[optB88-vdW//rev-vdW-DF2] reaction RuO(dmpd)* → RuO* + dmpd* on Ru(0001), dmpd: 2,4-dimethylpentadienyl (remark: this method puts whole depositions too far uphill): reaction energy E_rxn, non-interacting separate adsorbates = 0.06 eV
[rev-vdW-DF2//r2SCAN+rVV10] Mo(110) with its terrace covered by 0.9 F per nm², etch step *MoF3 + *F → MoF4(g) (the Mo is an adatom, and takes F from the terrace), lateral cell area of 1.12 nm² (remark: not checked against measurements; the open-shell product is less sure): ΔEr for forming the separated products = 4.01 eV
[ωB97M-V//r2SCAN+rVV10] amorphous SiO2 with 4.1 OH per nm², reaction O-H* + (O)2SiCl2* → (O)3SiCl* + HCl (later ligand exchange; following O-H* + SiCl4 → O-SiCl3* + HCl and then O-H* + O-SiCl3* → (O)2SiCl2* + HCl; the grafted Si is bonded to two O of the surface), 1.45 nm² cell (remark: not checked against measurements; may be largely strain; one patch of a glass that a learned potential made): ΔE to the non-interacting products (reaction energy) = 1.00 eV, surface reaction energy excluding product desorption = 0.73 eV, desorption energy of the gas-phase product = 0.27 eV
[optB88-vdW//rev-vdW-DF2] elementary step CCO* + * → C2* + O* on Ir(211) (remark: not checked against measurements): reaction energy E_rxn, non-interacting separate adsorbates = -0.33 eV
[optB88-vdW//rev-vdW-DF2] N–Si bond cleavage in adsorbed SiN on Rh(211), leaving N* and Si* (remark: not checked against measurements): reaction energy E_rxn, non-interacting separate adsorbates = -0.56 eV